We ran MACE-MPA-0 (machine-learned potential) on a neutral Ti vacancy (6-fold site) in Ti3PtC2 (P63/mmc) (48-atom cell, from the pure elements) and found that its defect formation enthalpy ΔHf is 6.22 eV.
When the (110) surface of TaPdZn2 (P4/mmm) (6.1 Å film) is calculated with r2SCAN, the surface formation energy is 1.92 J m⁻².
When a neutral Zn vacancy (site 3 of 7) in CdZn7O8 (P3m1) (48-atom cell) is calculated with HISS, the calculated occupied-unoccupied gap is 0.000 eV and the max. atomic spin moment ms is 0.575 μB.
When a neutral silicon self-interstitial (Si(i)) in S1 Sc2 Si1 (Cmcm) (32-atom cell, from the pure elements) is calculated with HSE06 (remark: doubtful: it includes the strain energy of another functional's geometry), the defect formation enthalpy ΔHf is 4.35 eV.
We ran rVV10 on a (11-20)-oriented Pd1 Se2 Sn1 surface (R-3m) (7.9 Å film) and found that its calculated VBM–CBM gap is 0.00 eV.
We ran r2SCAN on a neutral missing potassium atom (v(K)) in Ag3 K2 Rb1 Sb2 (R-3m) (32-atom cell) and found that its calculated widest gap in the density of states around EF is 1.383 eV and its calculated occupied-unoccupied gap is 0.000 eV.
When Cd1 Mg3 O8 Sn2 (C2/m) is calculated with RS-DDH, the calculated widest gap in the density of states around EF is 4.104 eV and the calculated occupied-unoccupied gap is 4.104 eV.
When Cd3 Hg2 S5 (Imm2) is calculated with r2SCAN, the hole eff. mass (directional harmonic avg.) is 0.244 mₑ.
When a (110)-oriented In4 Ni1 Sr1 surface (Cmcm) (8.6 Å film) is calculated with HSE06, the calculated VBM–CBM gap is 0.00 eV.
We ran r2SCAN on the (110) surface of MnRh2Al (Fm-3m) (4.2 Å film) (remark: doubtful) and found that its spin polarization near EF is 25.17 %.
When Cd3 Mg3 S8 Zn2 (P-4) is calculated with DD-r2SCANH, the calculated widest gap in the density of states around EF is 3.915 eV and the calculated occupied-unoccupied gap is 3.915 eV.
We ran HISS+SOC on the (100) surface of TaNb2C3 (P4/nmm) (4.7 Å film) (remark: doubtful: it includes the strain energy of another functional's geometry) and found that its surface formation energy is 3.80 J m⁻².
When a (11-20)-oriented As1 Br6 K1 Li2 surface (R-3) (13.4 Å film) is calculated with LDA, the ionization energy is 6.88 eV.
When a (100)-oriented Ni1 P2 Y1 surface (I-4m2) (3.8 Å film) is calculated with HSE06, the calculated VBM–CBM gap is 0.00 eV.
We ran PET-OMAD-S (machine-learned potential) on a neutral missing platinum atom (v(Pt)) (8-fold site) in CaCu5-type SrPt5 (36-atom cell, Sr-rich) and found that its defect formation enthalpy ΔHf is 1.46 eV.
We ran PBEsol on a (110)-oriented Ag1 Pd2 W1 surface (P4/mmm) (7.9 Å film) and found that its workfunction is 4.64 eV.
We ran LDA on Ag5 Cu3 (P4/mmm) and found that its mean density of states in a window of roughly ±0.4 eV centred on EF is 0.292 states/eV per atom.
We ran PBEsol on Ag2 Cu1 Fr1 S1 Te1 (Cm) and found that its calculated VBM–CBM gap is 1.41 eV.
We ran HSE06 on a (110)-oriented Hf5 In1 Ru4 surface (P4/mmm) (4.5 Å film) and found that its workfunction is 4.21 eV.
When Ca2AuGa (Fm-3m) is calculated with MACE-MPA-0 (machine-learned potential), the volume is 24.7 Å3/atom.
When Hf3 Pd1 Ru2 (P4/mmm) is calculated with PBEsol, the lowest zone-centre optic mode frequency (negative when imaginary) is 64.72 cm-1.
When Ca8 Cu1 Ni3 (Pm) is calculated with r2SCAN, the volume is 29.4 Å3/atom.
When Pt1 Rh3 (I4/mmm) is calculated with r2SCAN+D3(BJ)-ATM, the volume is 14.0 Å3/atom.
We ran MACE-MPA-0 (machine-learned potential) on Cr1 Nb2 Ru1 (P4/mmm) (remark: without LO-TO splitting) and found that its maximum zone-center phonon frequency (no LO-TO splitting) is 268 cm-1.